Simulation summary

crystal; space group; case; method; result; lab value
cadmium(II) telluride; -; on the lattice of HgTe; WC; "Hill-averaged Poisson ratio 0.330; aggregate compressional wave velocity VP 3.162 km s⁻¹; vt (polycrystal) 1.594 km s⁻¹; ΘD (elastic) 163.3 K"; "unstrained CdTe (F-43m): Poisson's ratio 0.4; unstrained CdTe (cubic, F-43m): Debye temperature 162 K (300 K); unstrained CdTe (zincblende, F-43m): longitudinal speed of sound 3.4 km/s (300 K), transverse speed of sound 1.7 km/s (300 K)"
TaNbO5; No. 10; +1.2% biaxial strain in the (001) plane; PET-MAD-S 1.6 (machine-learned potential); cell volume per atom 18.3 A^3/atom; -